We ran PBEsol on Hf5Ge3 [P6_3/mcm, hexagonal] and found that its D(E) averaged from about 0.4 eV below to about 0.4 eV above E_F is 0.497 states/eV per atom.